[RPBE//rev-vdW-DF2] surface-bound Ru(CH3C(CH2)CC(CH2)CH3) on ruthenium (10-11) (remark: the same calculation in rev-vdW-DF2 missed its lab check): formation energy with Ru(s), CH4(g) and H2(g) as reference states = 7.96 eV
[PBEsol (partly with r2SCAN force constants) + T-matrix and Boltzmann transport] IGZO (ZnInGaO4) (R3m, no. 160), Mg dopant on a Ga site (Mg_Ga), ordered model, charge -1, no free-carrier scattering, averaged over directions (remark: the same calculation in r2SCAN missed its lab check on dopants that give free carriers; the defect's scattering is probably a little low; the real, disordered material conducts heat much less well): κ_L at 300 K with 1 × 10¹⁷ defects/cm³ = 23.2 W/(m·K), phonon thermal conductivity at 300 K and a defect density of 1 × 10¹⁸ cm⁻³ = 23.2 W/(m·K), lattice heat conductivity for 1 × 10¹⁹ defects per cubic centimeter at 300 K = 23.1 W/(m·K), phonon thermal conductivity at 300 K and a defect density of 1 × 10²⁰ cm⁻³ = 22.3 W/(m·K), κ_L at 300 K with 1 × 10²¹ defects/cm³ = 18.0 W/(m·K)
[ωB97M-V//ωB97X-D3(BJ)] the gas-phase dissociation MoCl3(PMe3)⁺ → MoCl2(PMe3) + Cl⁺ (remark: not checked against measurements): D(0 K) = 9.92 eV
[RPBE] elemental silicon (Si) (Fd-3m, no. 227), periodically ordered alloy containing 1 Ge_Si per 32 Si lattice sites, neutral Si31Ge cell of symmetry I-43m, in tension along [111], other stresses relaxed (remark: not checked against measurements; earlier instabilities weren't tested): ideal tensile strength (ITS, first local maximum in true stress) = 18.1 GPa, critical engineering strain ε_c at peak tensile stress = 17.5 %, change in ideal tensile strength relative to the pure host = -1.4 %
[r2SCAN+rVV10] amorphous SiO2 with 4.1 OH per nm², O atom (bonded to C and Al, and to Si of the surface) of intact adsorbed AlMe2(OiPr), coverage 0.69 per nm² (remark: one small patch, and a learned potential made the glass; the surface is metastable, as it has a lower form; at best metastable, as a reacted form is lower): interatomic distance between bonded O and C atoms = 1.48 Å, interatomic distance between bonded O and Al atoms = 1.89 Å, bond length between adsorbate O and surface Si = 1.73 Å, vertical distance above the highest heavy atom of the adsorbate-free surface = 0.3 Å
[DD-r2SCAN] monoclinic HfO2 (P21/c), interstitial C, net spin 0 μB at charge +4 and 1 μB at charge +3, in a metastable form at charge +3 (remark: one charge is never the lowest (negative U); the host also self-traps holes; such values missed their lab check): classical (Franck-Condon) emission energy for radiative hole capture at charge +3 = 3.68 eV
[LAK + Landauer transport] P-doped Σ13 (431)[-111] symmetric tilt grain boundary of bcc Mo, substituting for Mo, 0.99 solute atoms per nm² (remark: the same calculation in r2SCAN missed its lab check on pure metals' clean boundaries; may not be converged): Δγ_GB (specific resistance change from the clean GB) = 0.085 fΩ m², resistance-area product = 0.948 fΩ m², average reflection probability R = 51.9 %, G/A (Landauer) = 0.5481 ×10¹⁵ S/m²
[B2GP-PLYP-D3(BJ)//ωB97X-D3(BJ)] gas-phase dissociative electron attachment e⁻ + InCl(OtBu) → In(OtBu) + Cl⁻ (remark: not checked against measurements): thermochemical threshold at 0 K = -1.55 eV
[ωB97M-V//PBE0-D3(BJ)] gas-phase reaction Te(NHMe)2 → TeH(NHMe) + HN=CH2 (remark: not checked against measurements): enthalpy of activation at 298 K (one step) = 211.7 kJ/mol, Δ‡G (one step, 298 K, 1 bar) = 212 kJ/mol, Δ‡G (one step, 500 K, 1 bar) = 212 kJ/mol, Δ‡G (one step, 700 K, 1 bar) = 212 kJ/mol
[r2SCAN+rVV10] amorphous Si3N4 with 4.3 NH2 and 4.3 NH per nm², etch step (*N)3Si(NH2) + HF(g) + H2O(g) → (*N)3SiF + H2O(g) + NH3(g) (HF replacing NH2, with H2O as the proton's relay), at the Si that starts bonded to N at 1.72, N at 1.75, N at 1.77 and N at 1.77 Å, whose 1.72 Å bond breaks, 1.16 nm² cell (remark: this method missed its lab check on barriers; a barrierless path may exist; a higher saddle may lie on the way; its edge-sharing tetrahedra may be unusually reactive; one patch of a glass that a learned potential made; one site of one small amorphous model; the saddle covers only a later part of the step; the saddle covers only part of the step; the surface is metastable, as it has a lower form): reverse activation energy relative to the adsorbed products = 1.31 eV